Calculated properties

We ran PBE on ordered Ge0.2Si0.8C (P3m1) (on the lattice of SnSi4C5) and found that its bulk modulus B0 is 153 GPa.

When GaAlPBi (Ima2) is calculated with PBE, the density is 5.267 g/cm³, the mean distance to the closest neighbouring atom is 2.500 Å, the unit-cell edge length a is 8.399 Å, the lattice parameter b is 8.489 Å and the length of lattice vector c is 11.91 Å.

When C2 Mn1 V1 (P-6m2) (-3% uniaxial strain along [0001], other dimensions held) is calculated with MACE-MPA-0 (machine-learned potential), the strain-induced change in total energy is 13.81 meV atom⁻¹ and the axial stress under uniaxial loading (tensile positive) is -17.72 GPa.

When AlTaO4 (Cmmm) is calculated with r2SCAN0, the calculated lowest direct bandgap is 4.465 eV.

We ran LDA on Ag5CoSn2 (Pmm2) and found that its density is 10.48 g/cm³, its mean distance to the closest neighbouring atom is 2.728 Å, its unit-cell edge length a is 4.557 Å, its lattice parameter b is 5.603 Å, its length of lattice vector c is 5.189 Å and its ⟨dNN⟩ (Co site, 12-fold coordination) is 2.847 Å.

We ran PBE+D3(BJ) on Al1 As1 Ga1 P1 (Pmm2) (+2.4% biaxial strain in the (010) plane, other dimensions held) and found that its direction-averaged hole mass mh (harmonic mean) is 0.205 mₑ.

We ran PBEsol on C1 Hf1 Mo1 (P3m1) and found that its E_f is -0.46 eV/atom.

We ran PET-MAD-S 1.6 (machine-learned potential) on Hg1 S1 Se1 Zn1 (P3m1) (+1% biaxial strain in the (11-20) plane) and found that its atomic volume is 24.5 A^3/atom.

When ScFe3Pt3P4 (Amm2) (spins alternating (001) planes) is calculated with r2SCAN, the density of states within about 0.4 eV of the Fermi energy is 0.410 states/eV per atom and the largest single-site spin moment (m_max) is 1.402 Bohr magnetons.

We ran rev-vdW-DF2 on Ga2 Pb2 Te5 (P-3m1) (-1% biaxial strain in the (11-20) plane) and found that its density of states within about 0.2 eV of the Fermi energy is 0.411 states/eV per atom, its strain-induced change in total energy is 0.628 meV atom⁻¹ and its mean biaxial stress (tension positive) is -0.283 GPa.

When a freestanding sheet of ordered Bi2S1.5Te1.5 is calculated with LDA (remark: doubtful), the ionization energy is 5.56 eV.

We ran MEAM (force field) on Fe1 Mn1 Ni2 (Pmmm) (-2.4% biaxial strain in the (001) plane) and found that its atomic volume is 11.3 A^3/atom.

We ran SevenNet-0 (machine-learned potential) on Co1 Cu2 Mo1 (Amm2) and found that its bulk modulus B0 is 182 GPa.

When LaLuO3 (P3m1) is calculated with PBE+D3(BJ), the lowest zone-centre optic mode frequency (negative when imaginary) is 100.7 cm⁻¹.

We ran MACE-MPA-0 (machine-learned potential) on titanium(IV) oxide (P3221) (remark: without LO-TO splitting) and found that its highest optical phonon frequency at Γ is 922 cm⁻¹. Measurements on TiO2 (rutile, P42/mnm) find a highest zone-centre phonon of 826 cm⁻¹ (B2g, highest Raman-active mode).

We ran PBE+D3(BJ) on Li2 Nb1 P1 S6 (R3) (+1% uniaxial strain along [1-100]) and found that its atomic volume is 19.6 A^3/atom.

When O6 Sc2 Ti1 Zn1 (R3) is calculated with RPBE, the atomic volume is 11.7 A^3/atom.

We ran PET-OMAD-S (machine-learned potential) on HfRuBi (P-62m) (at 2 GPa) and found that its atomic volume is 19.2 A^3/atom.

We ran PBE on Hf1 Nb1 O6 Sr2 (P4/mmm) and found that its density of states within about 0.2 eV of the Fermi energy is 0.234 states/eV per atom.

When O9 Pb3 Sn1 Ti2 (Cm) (-0.5% uniaxial strain along [010]) is calculated with LDA (remark: doubtful: the cell may not be fully relaxed), the me* is 1.20 mₑ.

We ran PBE on Al2 Mo1 (P4/mmm) (+1.5% biaxial strain in the (001) plane) and found that its density of states within about 0.2 eV of the Fermi energy is 0.504 states/eV per atom, its average Fermi velocity is 3.972 10⁵ m/s, its strain-induced change in total energy is 5.126 meV atom⁻¹ and its mean biaxial stress (tension positive) is 2.778 GPa.

We ran PET-OMat-S (machine-learned potential) on Al1 B1 N1 P1 (P3m1) (on the lattice of GaBNP) and found that its lowest zone-centre optic mode frequency (negative when imaginary) is 175.5 cm⁻¹.

When Bi1 Mg1 (P-6m2) (-2% biaxial strain in the (0001) plane) is calculated with PBEsol, the density of states within about 0.2 eV of the Fermi energy is 0.515 states/eV per atom, the average Fermi velocity is 10.63 10⁵ m/s and the mean biaxial stress (tension positive) is -1.026 GPa.

When B2 MnAu (Pm-3m) is calculated with PBE, the atomic volume is 16.4 A^3/atom.